Computed values

When VMn2Al (Fm-3m, no. 225) is calculated with SevenNet-0 (machine-learned potential), the minimum optical phonon frequency ω_min at the Γ point (imaginary modes negative) is 141.6 cm-1.
We ran HSE06+D3(BJ) on H4SnP2F2 (C2/m) (-1% biaxial strain in the (001) plane) and found that its average volume per atom is 14.0 Å^3/atom.